First-principles data

formula  space group  method  formation energy per atom [eV/atom]
Fr4BiAsSb4  Fmm2, orthorhombic  PET-MAD-S 1.6 (machine-learned potential)  -0.43